Computed values

crystal; symmetry; system; functional; remark; result
diamond cubic Si; Fd-3m; interstitial H next to interstitial N; HSE; shallow levels aren't counted; only stable charge 0 e
bulk Janus 2H-molybdenum sulfide selenide; -; S(Mo); HSE; further charges may be stable; "transition level above valence band (0/-1) 0.81 eV; transition level below conduction band (0/-1) 0.55 eV"
w-aluminum nitride; -; C(Al); DD-RSH-CAM; -; emission width at 300 K (hole capture at charge 0) 0.82 eV
KS2O3; Cc; F on O's site, site 4a at 0.12 0.06 0.44; r²SCAN with HSE06 band edges; -; "transition level above valence band (+1/0) 1.97 eV; transition level below conduction band (+1/0) 3.14 eV; transition level above valence band (0/-1) 2.58 eV; transition level below conduction band (0/-1) 2.54 eV"
Heusler Co2TiAl; -; (100) slab, terminated by TiAl over 2 Co; r²SCAN; -; work function 3.73 eV
MnSb2O6; P-31m; (10-11) surface, ending in O over O and Sb, from the bulk band edges; r²SCAN+U; -; electron affinity 5.20 eV
hexagonal lanthanum oxide; -; V(La)–F(O) pair; HSE; "the host may rearrange around F_O–v_La(+1); F_O–v_La can rearrange into a lower defect"; net spin moment (charge +1) 1 μB
Y3ScO6; Ia-3; Zr(Sc), at the allowed chemical potentials that minimize its formation energy; r²SCAN with HSE06 band edges; further charges may be stable; "formation energy with Fermi level at valence band top (charge +1) -4.39 eV; formation energy with Fermi level at valence band top (charge 0) 0.12 eV; formation energy with Fermi level at valence band top (charge -1) 5.51 eV"